Calculated properties

| Formula | Space group | Case | Functional | Remark | Result |
|---|---|---|---|---|---|
| Ni5InP | P4/mmm | Ag substituting for Ni (12-fold site), 1 in 20 | PBEsol | - | DOS within ~0.4 eV of EF 0.411 states/eV per atom |
| Cs₂NaVI₆ | P-3m1, no. 164 | neutral iodine vacancy defect (Va(I)), 30-atom simulation cell | r2SCAN | doubtful | DOS within ~0.4 eV of EF 0.193 states/eV per atom |
| Hf₃Ti₂In₃ | P6₃/mcm, no. 193 | magnesium substitutional on indium (Mg(In)), Mg doping level: 16.7% | PBEsol | - | DOS within ~0.4 eV of EF 1.168 states/eV per atom |
| MgPdGa | P-6m2 | neutral Ga-on-Pd antisite, 36-atom cell | HSE06 | - | DOS within ~0.4 eV of EF 0.271 states/eV per atom |
| TaSe₂ | C2/m, no. 12 | - | rVV10 | - | DOS within ~0.4 eV of EF 0.517 states/eV per atom |
| CaV₄O₈ | P1, no. 1 | neutral oxygen interstitial (Oᵢ), 26-atom simulation cell | HSE06 | - | DOS within ~0.4 eV of EF 0.014 states/eV per atom; total spin moment per cell 10 μB; largest atomic spin magnetic moment 1.479 μB |
| La₂Rh₃Ge | P6₃/mmc, no. 194 | antimony substitutional on germanium (Sb(Ge)), 1/6 substitution | r2SCAN+D3(BJ)-ATM | - | DOS within ~0.4 eV of EF 0.641 states/eV per atom |
| FeMoO₄ | F-43m, no. 216 | nitrogen substitutional on oxygen (N(O)), 1/16 substitution | HSE06 | - | DOS within ~0.4 eV of EF 0.005 states/eV per atom; total spin moment per cell 17 μB; largest atomic spin magnetic moment 3.889 μB |
| Mn₄Co₃ | R-3, no. 148 | chromium substitutional on manganese (Cr(Mn)) (next to 6 Co and 2 Mn), 1/16 substitution | r2SCAN+rVV10 | doubtful | DOS within ~0.4 eV of EF 0.748 states/eV per atom; spin polarization ratio near the Fermi energy 35.13 %; total spin moment per cell 61.82 μB; largest atomic spin magnetic moment 3.468 μB |
| SrCa₂LaNi | P4/mmm, no. 123 | - | r2SCAN | - | DOS within ~0.4 eV of EF 0.862 states/eV per atom |
| Sn2Si3C2Ge3 | I-4m2 | Pb substituting for Si (next to 4 C), 1 in 15 | r2SCAN+SOC | - | DOS within ~0.4 eV of EF 0.145 states/eV per atom |
| AuIn₂ | Fm-3m, no. 225 | mercury substitutional on gold (Hg(Au)), 1/8 substitution | r2SCAN | - | DOS within ~0.4 eV of EF 0.314 states/eV per atom |
| MgIn₂ZnSn₂ | Ibam, no. 72 | - | PBEsol | - | DOS within ~0.4 eV of EF 0.388 states/eV per atom |
| MnFe₂PtNi₂ | Pm, no. 6 | - | r2SCAN | - | DOS within ~0.4 eV of EF 0.567 states/eV per atom; spin polarization ratio near the Fermi energy -49.34 %; isotropic shear modulus μ (Hill approximation) 57.88 GPa; isotropic Young's modulus in the Voigt–Reuss–Hill (VRH) scheme 152.2 GPa; largest atomic spin magnetic moment 3.761 μB; Poisson's ratio (Hill) 0.315 |
| Hf₃Mn₂Ag | P4/mmm, no. 123 | gold substitutional on silver (Au(Ag)), 1/4 substitution | vdW-DF2 | - | DOS within ~0.4 eV of EF 0.838 states/eV per atom |
| HfNb₄MoN₆ | R3, no. 146 | carbon substitutional on nitrogen (C(N)) (site 1 of 2), C doping level: 8.33% | LDA | - | DOS within ~0.4 eV of EF 0.265 states/eV per atom |
| MgLa₂Ge₂ | P4/mbm, no. 127 | - | mBEEF | - | DOS within ~0.4 eV of EF 0.337 states/eV per atom |
| Ti₂In₅ | P4/mbm, no. 127 | - | r2SCAN-L | - | DOS within ~0.4 eV of EF 0.676 states/eV per atom |
| BaNb₇O₉ | P4/mmm, no. 123 | silver substitutional on niobium (Ag(Nb)) (site 3 of 3), Ag doping level: 14.3% | N12 | - | DOS within ~0.4 eV of EF 0.310 states/eV per atom |
| MnIr₂Al₃ | P4/mmm, no. 123 | lead substitutional on aluminum (Pb(Al)) (8-fold site), 1/12 substitution | LDA | - | DOS within ~0.4 eV of EF 0.382 states/eV per atom; spin polarization ratio near the Fermi energy -23.38 %; total spin moment per cell 9.291 μB; largest atomic spin magnetic moment 2.274 μB |
| CaLa2Si2 | P4/mbm | Ge substituting for Si, 1 in 12 | HSE06 | - | DOS within ~0.4 eV of EF 0.331 states/eV per atom |
| MgIn₇ | Fm-3m, no. 225 | - | PBEsol | doubtful | DOS within ~0.4 eV of EF 0.512 states/eV per atom |
| AmOBr | P4/nmm | neutral Am vacancy, 24-atom cell | PBEsol | doubtful | DOS within ~0.4 eV of EF 1.281 states/eV per atom; spin polarization ratio near the Fermi energy 100 % |
| Sr2Zn5Sn3 | P4mm | neutral Sr vacancy (next to 4 Sn and 12 Zn), 30-atom cell | HSE06 | - | DOS within ~0.4 eV of EF 0.260 states/eV per atom |